Benchmark for AlSb (F-43m)

Formation energy
- calculated, PBE+D4: -0.077 eV/atom
- calculated, LAK: -0.247 eV/atom
- calculated, PBEsol: -0.116 eV/atom
- calculated, PBE0: -0.311 eV/atom
- calculated, HSE06: -0.289 eV/atom
- calculated, r2SCAN: -0.27 eV/atom
- calculated, LDA: -0.198 eV/atom
- calculated, PET-MAD (a learned potential that was trained on r²SCAN), at its own relaxed structure and not DFT's: -0.262 eV/atom
- calculated, HSEsol: -0.262 eV/atom
- calculated, BEEF-vdW: -0.168 eV/atom
- calculated, TM: -0.042 eV/atom
- calculated, PBE: -0.175 eV/atom
- calculated, PET-OMat (a learned potential that was trained on PBE), at its own relaxed structure and not DFT's: -0.147 eV/atom
- calculated, r²SCANh: -0.307 eV/atom
- expt.: -50.2 kJ/mol, or -0.26 eV/atom (formation enthalpy, zincblende, 300 K)

Band gap
- calculated, PBE: 1.23 eV
- calculated, HSE03: 1.67 eV
- calculated, PW91: 1.25 eV
- calculated, PBEsol: 1.14 eV
- calculated, mBJ, on the r²SCAN+rVV10 structure: 1.77 eV
- calculated, LC-ωPBE: 5.67 eV
- calculated, GW (G0W0@LDA): 1.58 eV
- calculated, GLLB-SC, on the r²SCAN+rVV10 structure: 2.03 eV
- calculated, HSE06: 1.77 eV
- calculated, r²SCAN+D3(BJ): 1.49 eV
- calculated, DD-RSH-CAM: 1.77 eV
- calculated, r2SCAN: 1.50 eV
- calculated, PBE0: 2.43 eV
- calculated, N12-SX: 1.85 eV
- expt.: 1.58 eV (zincblende, 300 K)
- expt.: 1.62 eV (300 K)
- expt.: 1.63 eV (300 K, bulk)

TO phonon
- calculated, AM05: 310 cm⁻¹
- calculated, B3LYP: 307 cm⁻¹
- calculated, PET-OMAD, harmonic, on a structure that the potential relaxed and DFT didn't: 309 cm⁻¹
- calculated, PET-OMat, harmonic, on a structure that the potential relaxed and DFT didn't: 304 cm⁻¹
- calculated, PBEsol: 311 cm⁻¹
- calculated, revPBE+D3: 324 cm⁻¹
- calculated, OFR2: 316 cm⁻¹
- calculated, PBE: 304 cm⁻¹
- calculated, PBE0: 321 cm⁻¹
- calculated, BEEF-vdW: 303 cm⁻¹
- calculated, r2SCAN: 314 cm⁻¹
- calculated, HSE06: 319 cm⁻¹
- calculated, LDA: 316 cm⁻¹
- calculated, revPBE: 300 cm⁻¹
- expt.: 318 cm⁻¹ (zincblende, 298 K)
- expt.: 318.9 cm⁻¹ (298 K, Raman scattering)
- expt.: 39.5 meV, or 319 cm⁻¹ (single crystal, 300 K, p-type, infrared reflectivity)
- expt.: 318.8 cm⁻¹ (Raman)

Electronic dielectric constant
- calculated, RPBE: 11.9
- calculated, r2SCAN: 10.21
- calculated, PBEsol: 11.91
- calculated, r²SCAN+rVV10 and r²SCAN: 10.15
- calculated, r²SCAN+D4: 10.22
- calculated, HSE06: 9.95
- calculated, r²SCAN, on the r²SCAN+D4 structure: 10.1
- calculated, BLYP: 12.3
- calculated, HSEsol: 9.98
- calculated, r²SCAN+rVV10 with independent particles and G0W0's gap, on the r²SCAN+rVV10 structure: 9.6
- calculated, revPBE+D3: 11.3
- calculated, PBEsol+D3(BJ): 12.03
- calculated, LDA: 11.8
- calculated, PBE: 11.73
- expt.: 9.9
- expt.: 10 (300 K)
- expt.: 10.2 (cubic)

Longitudinal speed of sound
- calculated, r²SCAN+D3: 4.88 km/s
- calculated, PET-MAD-S 1.6 (machine-learned potential): 4.536 km/s
- calculated, PBEsol: 4.681 km/s
- calculated, LDA: 4.73 km/s
- calculated, PW91: 4.649 km/s
- calculated, MS2: 4.85 km/s
- calculated, PET-OMat-S+D3(BJ) (machine-learned potential): 4.643 km/s
- calculated, PBE: 4.64 km/s
- calculated, revPBE+D3: 4.72 km/s
- calculated, HSE06: 4.875 km/s
- calculated, PET-OMAD-S (machine-learned potential): 4.521 km/s
- calculated, r2SCAN: 4.867 km/s
- calculated, PET-MAD-S 1.6+D3(BJ) (machine-learned potential): 4.534 km/s
- calculated, rSCAN: 4.866 km/s
- expt.: 4.91 km/s

Pressure slope of the gap
- calculated, r²SCAN+rVV10: -23.4 meV/GPa
- expt.: -15 meV/GPa (indirect gap, Gamma-X)
- expt.: -16 meV/GPa